First-principles data

formula & case & theory & remark & result \\
\hline
Si(100)-(2×1):Cl with one Cl per dimer atom & etch step (*O)(*Si)(*SiCl)SiCl + Cl2(g) → (*O)(*Si)SiCl2 + *SiCl2 (Cl2 breaking the Si-Si dimer bond; O inserted in one of its back bonds), 1.18 nm² slab model & HSE06-D3(BJ)//r2SCAN+rVV10 with a ωB97M-V cluster correction & r2SCAN+rVV10 missed its lab check on barriers; a lower path may exist & activation energy Ea with respect to the adsorbed reactant state 1.02 eV; transition-state energy minus the sum of the isolated reactant energies 0.83 eV; ΔE‡_overall (maximum of Ej − Ei with state j after state i) 1.02 eV \\
pristine Mo(110) & reaction SiMe3Cl → SiC3H9* + Cl* (SiMe3Cl = chlorotrimethylsilane), slab cell with a surface area of 1.12 nm² & r2SCAN+rVV10 & this method missed its lab check on barriers & reaction barrier from the adsorbed state 0.38 eV; transition-state level, with the zero of energy at the separated reactants -0.42 eV \\
pristine Co(0001) & reaction Mo(C6H6)2 → Mo(C6H6)* + C6H6*, slab cell with a surface area of 0.84 nm² & r2SCAN+rVV10 & this method missed its lab check on barriers; a higher saddle may lie on the way; crowded by its periodic images; the adsorbed molecule has a nearly broken bond; the saddle covers only part of the step & reaction barrier from the adsorbed state 0.72 eV \\
otherwise Cl-covered Ge(001)-2×1 & reaction Si2H6(g) → Si2H5* + H* (dissociative adsorption) at the two atoms of one dimer (bare Ge and bare Ge), 2.56 nm² cell & r2SCAN+rVV10 & this method missed its lab check on barriers & energy barrier measured from the adsorbed state 0.78 eV; ΔE‡ measured from the infinitely separated reactants -0.17 eV; reverse barrier 1.65 eV; overall barrier height, largest energy difference between any state and a later, higher one 0.78 eV \\
OH-terminated amorphous TiO2 (4.1 OH nm⁻²) & reaction C4H10O3P* + H2O → BuPO3H2 + OH* at a full inhibitor layer of butylphosphonic acid (bound by BuPO3H2 + OH* → PC4H10O3* + H2O; 3.4 per nm²), slab cell with a surface area of 1.46 nm² & HSE06-D3(BJ)//r2SCAN+rVV10 & r2SCAN+rVV10 missed its lab check on layers' densities and losses; an unconfirmed saddle; one patch of a glass that a learned potential made; the products lie above the transition state; the saddle covers only an earlier part of the step; the saddle covers only part of the step; the top comes before the co-reactant splits & reaction barrier from the adsorbed state 0.74 eV; transition-state level, with the zero of energy at the separated reactants 0.14 eV \\
Si0.5Ge0.5(100)-(2×1), with one Cl on each dimer atom & etch step (*Si)2GeCl2 + Cl2(g) → (*Si)GeCl3 + *SiCl (Cl2 breaking the Ge-Si back bond; once the site has reacted with 1 Cl2), at a site where one Ge atom starts bonded to Cl at 2.14, Cl at 2.24, Si at 2.37, Si at 2.46 Å, 1.22 nm² cell & HSE06-D3(BJ)//r2SCAN+rVV10 & r2SCAN+rVV10 missed its lab check on barriers; a lower path may exist; includes the strain of a crowded layer; one random arrangement of the alloy & energy barrier from the adsorbed state 0.73 eV; relative energy of the transition state, with the separated reactants as zero 0.51 eV; reverse barrier 2.89 eV; maximum energy climb along the reaction path, from any state to a later one 0.73 eV \\
OH-terminated amorphous Al2O3 (7.2 OH nm⁻²) & reaction [C5H7O2]* + Mo(C6H6)2 → [C5H7O2]Mo(C6H6)* + C6H6 at a full inhibitor layer of acetylacetone (enol) (bound by Hacac + OH* → C5H7O2* + H2O; 3.6 per nm²), less one molecule per cell,, slab cell with a surface area of 1.11 nm² & optB88-vdW//r2SCAN+rVV10 & not checked against measurements; a lower path may exist; an unconfirmed saddle; one patch of a glass that a learned potential made; the slab has a lower form & reaction barrier from the adsorbed state 2.16 eV \\
pristine Ir(111) surface & reaction Cl* + AlMe2* → AlMe2Cl (ligand's removal by a reducing agent's fragment; following AlMe2Cl → AlMe2* + Cl*; the grafted Al is bonded to three Ir of the surface), lateral cell area of 1.02 nm² & rev-vdW-DF2//r2SCAN+rVV10 & not checked against measurements & reaction barrier 0.14 eV; Ea,rev (from adsorbed products) 0.25 eV; energetic span of the reaction path, desorption included (largest rise from any state to a later one) 1.98 eV \\
hydroxylated (101) face of α-cristobalite (SiO2) bearing 4.9 Q³ silanols per nm² & etch step (*O)TiF3 + HF(g) → *OH + TiF4(g) (HF breaking the last Ti-O back bond; once the site has reacted with 2 HF; Ti in place of the reacting Si atom; the site also has a dative bond to *OH), 1.63 nm² slab model & HSE06-D3(BJ)//r2SCAN+rVV10 with a ωB97M-V cluster correction & r2SCAN+rVV10 missed its lab check on barriers; a higher saddle may lie on the way & activation energy Ea with respect to the adsorbed reactant state 1.03 eV; transition-state energy minus the sum of the isolated reactant energies 0.52 eV; Ea,rev (from adsorbed products) 0.64 eV \\
β-Si3N4(0001) with 6.0 OH and 6.0 NH per nm², carrying the product of O-H* + MoOF4 → O-MoOF3* + HF & reaction MoOF3* + H2 → MoHOF2* + HF, slab cell with a surface area of 1.50 nm² & rev-vdW-DF2//r2SCAN+rVV10 & not checked against measurements; the precursor's own reaction is doubtful; the slab has a lower form & reaction barrier from the adsorbed state 1.53 eV; transition-state level, with the zero of energy at the separated reactants 1.44 eV; ΔEr for forming the adsorbed products from the non-interacting reactants 0.81 eV; reaction energy including product desorption, relative to the separated reactants 1.41 eV; ΔE_rxn (separated reactants → separated products, surface annealed) 1.37 eV; ΔE_des (gaseous product) 0.60 eV \\
amorphous MoO3 slab with a surface OH density of 4.1 per nm², modeling the native oxide on molybdenum & reaction Hf(NMe2)4 → Hf(NMe2)3* + NMe2* (Hf(NMe2)4 = tetrakis(dimethylamido)hafnium), slab cell with a surface area of 1.46 nm² & rev-vdW-DF2//r2SCAN+rVV10 & r2SCAN+rVV10 missed its lab check on barriers; an electron probably moves on adsorption; from a constrained structure, not a true saddle; one patch of a glass that a learned potential made & reaction barrier from the adsorbed state 0.74 eV \\
RuAl(110), terrace coverage 1.0 Cl/nm² & etch step *Al + *Cl → AlCl(g) (the Al is an adatom, and takes Cl from the terrace), A = 1.00 nm² per surface cell & rev-vdW-DF2//r2SCAN+rVV10 & not checked against measurements; its electronic state is in doubt; r2SCAN+rVV10's magnetism here may be an artefact & activation energy Ea 0.42 eV; reverse activation barrier relative to the adsorbed products 0.65 eV; effective barrier including desorption, defined as the largest rise from any state to a later state 2.99 eV \\
pristine mixed-dimer-terminated GaP(001)-2×4 & reaction AsH3(g) → AsH2* + H* (dissociative adsorption; AsH2 goes to the Ga atom and H to the P atom) at the two atoms of one dimer (bare Ga and bare P), lateral cell area of 2.36 nm² & rev-vdW-DF2//r2SCAN+rVV10 & r2SCAN+rVV10 missed its lab check on barriers & energy barrier measured from the adsorbed state 0.80 eV; ΔE‡ measured from the infinitely separated reactants 0.37 eV; reverse barrier 1.36 eV \\
amorphous Si2N2O with surface coverages of 1.7 nm⁻² for NH2, 3.4 nm⁻² for OH and 3.4 nm⁻² for NH & reaction O-H* + HfCl4 → O-HfCl3* + HCl, slab cell with a surface area of 1.18 nm² & ωB97M-V//r2SCAN+rVV10 & r2SCAN+rVV10 missed its lab check on barriers; includes a surface proton's move; its edge-sharing tetrahedra may be unusually reactive; one patch of a glass that a learned potential made; the saddle may be that of another motion; the slab has a lower form & reaction barrier from the adsorbed state 1.02 eV \\
TiN(100) (clean surface) & reaction Ru(dmbd)(CO)3 → Ru(dmbd)(CO)2* + CO* (Ru(dmbd)(CO)3 = tricarbonyl(2,3-dimethylbutadiene)ruthenium) at a full inhibitor layer of acetylacetone (enol) (bound by Hacac → C5H7O2* + ½ H2; 3.4 per nm²), less one molecule per cell,, slab cell with a surface area of 1.78 nm² & r2SCAN+rVV10 & not checked against measurements; its electronic state is in doubt & reaction barrier from the adsorbed state 1.09 eV \\
pristine Ru(0001) & reaction C2H3O2* → CH3* + CO2 at a full inhibitor layer of acetic acid (bound by AcOH → C2H3O2* + ½ H2; 7.6 per nm²), slab cell with a surface area of 1.57 nm² & r2SCAN+rVV10 & this method missed its lab check on layers' densities and losses; other bonds change too & activation energy barrier 3.03 eV; overall reaction energy to the desorbed, non-interacting products 1.41 eV \\
OH-terminated amorphous HfO2 (6.7 OH nm⁻²) & reaction SiH3Me → SiH2Me* + H* (SiH3Me = methylsilane), slab cell with a surface area of 1.19 nm² & r2SCAN+rVV10 & this method missed its lab check on barriers; one patch of a glass that a learned potential made & reaction barrier from the adsorbed state 0.83 eV; transition-state level, with the zero of energy at the separated reactants 0.23 eV \\
otherwise H-covered Ge(001)-2×1 & reaction GeH4(g) → GeH3* + H* (dissociative adsorption; GeH3 goes to the Ge atom and H to the Sn atom) at the two atoms of one dimer (bare Ge and bare Sn), 2.56 nm² cell & HSE06-D3(BJ)//r2SCAN+rVV10 with a ωB97M-V cluster correction & r2SCAN+rVV10 missed its lab check on barriers & energy barrier measured from the adsorbed state 1.35 eV; ΔE‡ measured from the infinitely separated reactants 0.90 eV; overall barrier height, largest energy difference between any state and a later, higher one 1.35 eV \\
clean AlAs(110) & reaction PH3(g) → PH2* + H* (dissociative adsorption; PH2 goes to the Al atom and H to the As atom) at two bonded surface atoms (bare Al and bare As), 1.36 nm² cell & r2SCAN+rVV10 & this method missed its lab check on barriers & energy barrier measured from the adsorbed state 1.38 eV; ΔE‡ measured from the infinitely separated reactants 0.37 eV; reverse barrier 1.03 eV \\
GaAs(110), with one OH on each top Ga and one H on each top As & etch step *Ga + *OH + HF(g) + HF(g) → *Ga-F + HF(g) + H2O(g) (HF turning OH into H2O, with a second HF as the proton's relay), A = 1.35 nm² per surface cell & ωB97M-V//r2SCAN+rVV10 & not checked against measurements; the surface is metastable, as it has a lower form & energy barrier from the adsorbed state 0.14 eV; relative energy of the transition state, with the separated reactants as zero -1.15 eV; reverse activation barrier relative to the adsorbed products 0.31 eV; effective barrier including desorption, defined as the largest rise from any state to a later state 1.08 eV \\
bare Pt(111) & reaction MoO2Cl* → MoO2* + Cl* (further dissociation; following MoO2Cl2 → MoO2Cl* + Cl*; the grafted Mo is bonded to three Pt of the surface), 1.07 nm² cell & r2SCAN+rVV10 & not checked against measurements; its electronic state is in doubt & reaction barrier 0.69 eV; reverse barrier 0.15 eV \\
pristine W(110) surface & reaction C5H5* + H* → CpH (ligand's removal by adsorbed hydrogen; following CpH → C5H5* + H*), lateral cell area of 1.13 nm² & r2SCAN+rVV10 & not checked against measurements & reaction barrier 0.95 eV; Ea,rev (from adsorbed products) 0.15 eV; energetic span of the reaction path, desorption included (largest rise from any state to a later one) 3.69 eV \\
amorphous phase of GeO2 & reaction Ge-O + H2O → Ge-OH + H-O of one molecule with one Ge-O bond, at the bond giving the lowest saddle point located & r2SCAN+rVV10 & barely checked against measurements; a learned potential made the glass; probably about 0.2 eV too low, to judge by coupled cluster on molecules & reaction barrier measured from the molecule's most stable state beside the bond 0.54 eV \\
fivefold-coordinated site on ScF3(100) & ligand transfer F* + SiCl2(CH3)2 → Cl* + SiFCl(CH3)2, which hands Cl to a top Sc atom (originally bonded to 5 F), A = 1.62 nm² per surface cell & r2SCAN+rVV10 & this method missed its lab check on barriers & energy barrier from the adsorbed state 0.61 eV; relative energy of the transition state, with the separated reactants as zero -0.38 eV; reverse activation barrier relative to the adsorbed products 0.74 eV; effective barrier including desorption, defined as the largest rise from any state to a later state 0.68 eV \\